Computed values

| compound | space group | system | functional | remark | formation energy [eV] |
|---|---|---|---|---|---|
| La2ZnVO6 | R-3 | neutral La vacancy, 30-atom cell, from the pure elements | r²SCAN+rVV10 | doubtful: it includes the strain energy of another functional's geometry | 7.57 |
| In7GaSe8 | - | neutral Se vacancy (site 1 of 4) in a sheet, 32-atom cell, from the pure elements | r²SCAN+D3(BJ)-ATM | doubtful: it includes the strain energy of another functional's geometry | 2.94 |
| MgSe2 | No. 58 | neutral selenium antisite on the magnesium site, in the selenium-rich limit, using a cell of 24 atoms | r²SCAN | - | 1.78 |
| Ga6AlAs4Sb3 | No. 8 | neutral vacant arsenic site (site 3 of 4), 42-atom cell, μi = μi(pure element) | r²SCAN | - | 3.57 |
| CsK2CdF5 | No. 71 | neutral vacant fluorine site (next to 2 Cd), 36-atom cell, μi = μi(pure element) | HSE06 | doubtful: it includes the strain energy of another functional's geometry | 5.32 |
| Ge2C | No. 141 | neutral interstitial oxygen, in the carbon-rich limit, using a cell of 30 atoms | PBEsol | - | -1.87 |
| TaMo2SnS8 | No. 187 | neutral vacant molybdenum site, 36-atom cell, μi = μi(pure element) | r²SCAN+rVV10 | - | 5.80 |
| In4GaAlP6 | No. 156 | neutral vacant indium site (site 1 of 4), 48-atom cell, μi = μi(pure element) | LAK | doubtful: it includes the strain energy of another functional's geometry | 4.72 |
| HfTi4S10 | P-3m1 | neutral Ti interstitial, 60-atom cell, from the pure elements | rev-vdW-DF2 | doubtful: it includes the strain energy of another functional's geometry | -2.41 |
| NbCoGe | F-43m | neutral Nb vacancy, 48-atom cell, from the pure elements | PBEsol | - | 4.64 |
| Ta3Au2 | No. 139 | neutral vacant gold site, in the tantalum-rich limit, using a cell of 25 atoms | HSE06 | doubtful: it includes the strain energy of another functional's geometry | 1.52 |
| PtPd4Ni4 | No. 139 | neutral interstitial oxygen, 27-atom cell, μi = μi(pure element) | r²SCAN | - | 0.07 |
| Hf4Mn | No. 87 | neutral interstitial carbon, in the hafnium-rich limit, using a cell of 25 atoms | LDA | doubtful: it includes the strain energy of another functional's geometry | -1.83 |
| ordered Hf0.2Ti0.8C | No. 87 | neutral vacant carbon site (next to 1 Hf and 5 Ti), 40-atom cell, μi = μi(pure element) | PET-MAD-S 1.6 (machine-learned potential) | - | 0.68 |
| CoNi6Ge4 | No. 156 | neutral germanium interstitial, 33-atom cell, μi = μi(pure element) | HSE06 | doubtful: it includes the strain energy of another functional's geometry | -0.31 |
| layered antiperovskite Li7O2Br3 | I4/mmm | neutral Br vacancy (12-fold site), 24-atom cell, from the pure elements | MACE-MPA-0 (machine-learned potential) | - | 3.36 |
| In3Al4As7 | No. 8 | neutral vacant arsenic site (site 4 of 7), 42-atom cell, μi = μi(pure element) | r²SCAN+rVV10 | - | 3.98 |
| Y2Sc2GaN5 | No. 160 | neutral nitrogen interstitial, 30-atom cell, μi = μi(pure element) | HSE06 | doubtful: it includes the strain energy of another functional's geometry | 2.48 |
| Hf8Ga2C3N3 | No. 164 | neutral interstitial hydrogen, 48-atom cell, μi = μi(pure element) | r²SCAN+D3(BJ)-ATM | - | -0.12 |
| Hf4MoC3N2 | No. 166 | neutral vacant carbon site (next to 3 Hf and 3 Mo), 30-atom cell, μi = μi(pure element) | HSE06 | doubtful: it includes the strain energy of another functional's geometry | 0.50 |
| Cs3MnCl5 | I4/mcm | neutral Cl interstitial, 36-atom cell, from the pure elements | r²SCAN+rVV10 | doubtful: it includes the strain energy of another functional's geometry | -0.45 |
| Hf2SnSb3 | No. 115 | neutral vacant tin site, 24-atom cell, μi = μi(pure element) | r²SCAN | - | -0.26 |
| antimony monophosphide | No. 160 | neutral vacant antimony site, in the antimony-rich limit, using a cell of 32 atoms | r²SCAN+D3(BJ) | doubtful | 1.82 |
| SrBi2O6 | No. 193 | neutral vacant oxygen site, 36-atom cell, μi = μi(pure element) | MS0 | doubtful: it includes the strain energy of another functional's geometry | 1.73 |